LDA gives InAlSe2 [C2/m] (remark: doubtful: it includes the strain energy of another functional's geometry) a formation energy from the elements of -0.58 eV per atom.

PET-OMAD-S (machine-learned potential) predicts that Rh10SnPb [C2/m] has a v_t (polycrystal) of 2.846 km s⁻¹ and a θ_D^el of 387.1 K.